{"compound": "tetragonal SrTiO3", "space_group": "I4/mcm", "system": "vanadium (V, which isn't a vacancy) on Ti's site, charge 0, spin 1/2, about C1 symmetry, nucleus: O with 1 V at 1.75 Å, 1 Ti at 2.19 Å and 2 Sr at 2.70 to 2.73 Å, 1.75 Å from the atom with the most spin", "method": "HSE06", "remark": "some of the distortion may be the host's own", "site-projected net spin of p character (PAW sphere) [electrons]": -0.047}
{"compound": "TaN (tantalum(III) nitride)", "space_group": "P-6m2", "system": "point defect Mn_N, rich limits set by the pure elements or spontaneous vacancies, ignoring other compounds", "method": "optB86b-vdW on r²SCAN geometries", "remark": "not checked against measurements", "dissolution energy of Mn from bulk Mn (Ta-rich) [eV]": 5.19, "dissolution energy of Mn from bulk Mn (N-rich) [eV]": 7.86}